First-principles data

Hg₂AsF (space group #160) | DFT-PBEsol | mean density of states in a window of roughly ±0.2 eV centred on E_F: 0.236 states/eV per atom
Fe₆CoNi (space group #38), +1% equibiaxial strain in (001) | DFT-r2SCAN | mean density of states in a window of roughly ±0.2 eV centred on E_F: 0.590 states/eV per atom | spin polarisation in the vicinity of the Fermi level: -57.96 % | highest spin moment of any atom: 2.805 μB